Calculated properties

| compound | system | functional | remark | log10 of the reactive sticking coefficient at 300 °C, neglecting site blocking by the layer |
|---|---|---|---|---|
| CH3OH* → CH2OH* + H* on Ru(10-15) with 2.2 trimethylenemethane units per nm² preadsorbed | 1.35 nm² cell, tmm: trimethylenemethane | harmonic transition-state theory on optB88-vdW//rev-vdW-DF2 | the same calculation in rev-vdW-DF2 missed its lab check on clean surfaces' barriers; the layer has a lower arrangement that the search missed; the barrier may be far too high, as the path may not begin at the reactant's lowest pose; counts from the reactant's rearranged layer; the top may be too high, as its layer is in a higher form than the reactant's; the search may have missed a lower arrangement of the layer; any barrier to entering the layer is left out | -2.2 |